{"compound": "trigonal SnTaSe4", "space_group": "#164", "method": "r2SCAN+rVV10", "density of states N(E) averaged over approximately E_F ± 0.4 eV [states/eV per atom]": 0.291}
{"compound": "trigonal Pt3SnS2Se6", "space_group": "#156", "method": "r2SCAN+D3(BJ)", "density of states N(E) averaged over approximately E_F ± 0.4 eV [states/eV per atom]": 0.117}
{"compound": "trigonal Al3Pt2", "space_group": "#164", "method": "PBE", "density of states N(E) averaged over approximately E_F ± 0.4 eV [states/eV per atom]": 0.196}
{"compound": "trigonal ordered NbSe1.75Te0.25", "space_group": "#156", "system": "Ta_Nb defect (site 4 of 4), 1 in every 12 substituted", "method": "LDA", "remark": "doubtful", "density of states N(E) averaged over approximately E_F ± 0.4 eV [states/eV per atom]": 0.734}
{"compound": "α′-InAg3", "system": "Mg_Ag defect, 1 in every 24 substituted", "method": "PBEsol", "density of states N(E) averaged over approximately E_F ± 0.4 eV [states/eV per atom]": 0.298}
{"compound": "L12 Ni3Pt", "space_group": "#221", "system": "B_i× defect, cell size N_atoms = 32", "method": "r²SCAN", "density of states N(E) averaged over approximately E_F ± 0.4 eV [states/eV per atom]": 1.112, "near-E_F spin polarization [%]": -68.55, "total spin moment m_s of the cell [μB]": 21.46, "maximum spin magnetic moment on a single atom [μB]": 0.947}
{"compound": "hexagonal Al5Co2", "space_group": "#194", "method": "PBEsol", "remark": "doubtful: the average over energy may be far from the value at the Fermi level itself, and can even change the other way", "density of states N(E) averaged over approximately E_F ± 0.4 eV [states/eV per atom]": 0.288}
{"compound": "cubic CoFeCrSi", "space_group": "#216", "method": "PBE", "remark": "doubtful", "density of states N(E) averaged over approximately E_F ± 0.4 eV [states/eV per atom]": 0.885, "near-E_F spin polarization [%]": 10.36, "maximum spin magnetic moment on a single atom [μB]": 2.345}
{"compound": "CoCuFe4O8", "space_group": "F-43m", "method": "PBE", "density of states N(E) averaged over approximately E_F ± 0.4 eV [states/eV per atom]": 0.749, "near-E_F spin polarization [%]": -86.65, "maximum spin magnetic moment on a single atom [μB]": 2.219}
{"compound": "tetragonal MoGeSi", "space_group": "#107", "method": "LDA", "density of states N(E) averaged over approximately E_F ± 0.4 eV [states/eV per atom]": 0.181}
{"compound": "monoclinic NbTa5N6", "space_group": "#8", "method": "LDA", "remark": "doubtful", "density of states N(E) averaged over approximately E_F ± 0.4 eV [states/eV per atom]": 0.116}
{"compound": "trigonal Y2CH2", "space_group": "#164", "system": "Si_C defect, 1 in every 6 substituted", "method": "LDA (VWN)", "density of states N(E) averaged over approximately E_F ± 0.4 eV [states/eV per atom]": 0.267}